Calculated properties

crystal & space group & case & theory & calculated lowest direct band-gap energy E_dir [eV] & E_strain [meV atom⁻¹] & uniaxial normal stress (compression negative) [GPa] \\
\hline
hexagonal ZrS2 & P63mc & uniaxially strained by +2.4% along [0001] & HSE06+D3 & 2.580 & 0.538 & 0.422 \\